a single Zn adatom at a triangular-microfacet step edge (B step) on the (0001) face of Ru was studied in r²SCAN+rVV10 (remark: this method missed its lab check on barriers; the slab's magnetism may be an artefact), where its activation energy for adatom hopping along the foot of the step equals 0.373 eV.